{"formula": "cubic La2O3", "sg": "Ia-3", "case": "Mg on La's site, on the 8a site with 6 O neighbours at a mean 2.45 Å", "xc": "DD-RSH-CAM", "remark": "this charge state isn't settled", "nearest-neighbor Mg-O distance (charge state +3) [Å]": 1.96, "displacement of Mg from the lattice site in charge state +3 [Å]": 0.75}